Calculated properties

According to LDA, w-BN (space group P63mc) (+0.5% biaxial strain in the (11-20) plane) has a calculated energy gap of 4.95 eV. In experiments on unstrained BN (phase not stated), the band gap is 5.9 eV (298 K).
At the GAM level, MgCu2Se2 (space group P-3m1, no. 164) shows a calculated energy gap of 0.34 eV.
According to MS-B86bl, Mg2Y6Ga3Si (space group I4mm) has a calculated energy gap of 0.00 eV.
At the r²SCAN level, KInO2 (space group P63/mmc) (+1% biaxial strain in the (11-20) plane) shows a calculated energy gap of 2.74 eV.
According to BLYP, Cs3Ag3As2 (space group R-3m, no. 166) (constrained to the Cs3Ag3P2 lattice) has a calculated energy gap of 1.47 eV.
At the r2SCAN+D3(BJ)-ATM level, hexagonal Pd2Ge (space group P-62m) shows a calculated energy gap of 0.00 eV.
At the ωB97X level, CsCdAs (space group C2/m, no. 12) (constrained to the CsZnAs lattice) shows a calculated energy gap of 4.74 eV.
At the GAM level, ordered Mg0.5Zn0.5Se (space group R3m, no. 160) shows a calculated energy gap of 1.59 eV.
At the HSE12s level, NaCuS (space group P63/mmc) shows a calculated energy gap of 1.70 eV.
According to HSE06, CsMg2Cd2P3 (space group R-3m) has a calculated energy gap of 1.36 eV.
According to HSEsol, Ir4PdPt3 (space group I4/mmm, no. 139) has a calculated energy gap of 0.00 eV.
According to HSE06, La2Ga2Te3Se (space group Pm) has a calculated energy gap of 0.93 eV.
According to r²SCAN, ordered In0.5Ga0.25Al0.25N (space group P3m1, no. 156) has a calculated energy gap of 0.79 eV.
According to HSE06, Ba2ZnSbO6 (space group Fm-3m, no. 225) (constrained to the Ba2MgSbO6 lattice) has a calculated energy gap of 0.00 eV.
According to HSE03, Fe2O5 (space group C2/m, no. 12) (constrained to the Ru2O5 lattice) has a calculated energy gap of 0.00 eV.
According to HSE06, 33R-silicon carbide (under biaxial strain of +1% in the (11-20) plane) has a calculated energy gap of 2.77 eV. Experimentally, unstrained SiC (33R, R3m) has a band gap of 3.0 eV (4.2 K).
According to HSE06, CaFeRuGe2 (space group I-4m2, no. 119) has a calculated energy gap of 0.00 eV.
At the PBEsol level, BaAl2Si2 (space group I4/mmm, no. 139) shows a calculated energy gap of 0.00 eV.
According to HSE06, Ti4In (space group Immm, no. 71) has a calculated energy gap of 0.00 eV.
At the HSE06 level, Fe2IrAl3 (space group P4/mmm, no. 123) shows a calculated energy gap of 0.00 eV.
At the PBEsol+DMFT level, TiMoSe4 (space group P-6m2) shows a calculated energy gap of 0.00 eV.
According to rev-vdW-DF2, Ti2RhPtAl2 (space group P-6m2, no. 187) has a calculated energy gap of 0.00 eV.
At the HSE06 level, ordered In0.8Al0.2P0.8Sb0.2 (space group Imm2, no. 44) (ε_[010] = +1.5%, uniaxial) shows a calculated energy gap of 0.99 eV.
According to DD-r2SCANH, Ac2O3 (space group P-3m1) has a calculated energy gap of 5.90 eV.
At the PBEsol level, 3R delafossite YCuO2 (remark: doubtful: it relaxed to a cell whose proportions differ from the given one's by over 8%) shows a calculated energy gap of 2.59 eV. In experiments on YCuO2 (phase not stated), the optical gap is 3.5 eV.
At the rVV10 level, WTeCl4 (space group P-1) shows a calculated energy gap of 0.66 eV.
At the PBEsol+U level, Rb2VMnF6 (space group Fm-3m) shows a calculated energy gap of 2.61 eV.
According to HSE06, ScZr2N3 (space group C2/m, no. 12) has a calculated energy gap of 0.00 eV.
According to HSE06, rutile tin dioxide (-3.6% (100) biaxial strain, out-of-plane dimension fixed) has a calculated energy gap of 3.97 eV. Experiment gives SnO2 (P42/mnm) a band gap of 3.5 eV (n-type electrode).
At the HSE06 level, Ru2GeSb (space group Pmc21, no. 26) shows a calculated energy gap of 0.00 eV.
At the HISS level, TlSbCl6 (space group C2/m, no. 12) shows a calculated energy gap of 3.45 eV.
According to r²SCAN, Sr2TeS (space group P4/mmm) has a calculated energy gap of 2.35 eV.